| compound | symmetry | theory | result | expt. |
|---|---|---|---|---|
| Sr<sub>2</sub>NiPt<sub>4</sub>Ga<sub>3</sub> | P-4m2 | r²SCAN | electron occupation of the 4p subshell per gallium atom 2.3; occupied Ga 4p band centre relative to E<sub>F</sub> -3.44 eV | - |
| Ag<sub>2</sub>Cu<sub>2</sub>O<sub>3</sub> | I4<sub>1</sub>/amd | r²SCAN | calculated energy gap 0.79 eV | Ag2Cu2O3 (I41/amd): optical gap 2.2 eV (direct, RF magnetron sputtered film) |